First-principles data

## In2Te (P-3m1, no. 164), (0001) surface plane, thickness t = 5.5 Å
DFT (r2SCAN) results
electron affinity: 3.40 eV

## Hf2MgPd9 (P4/mmm, no. 123), neutral vacancy on the Pd sublattice (site 2 of 4), 24-atom supercell, referenced to the pure elements
DFT (r2SCAN) results
formation energy: 2.07 eV

## Hf2Mo3Si (P63/mmc)
DFT (r2SCAN) results
lattice constant a: 5.260 Å
lattice constant c: 8.597 Å

## MgO8Ti4 (I-4m2, no. 119)
PBEsol+U results
remark: doubtful: a missing or small moment may come from starting with too little spin, or none
density of states within about 0.4 eV of the Fermi level: 0.328 states/eV per atom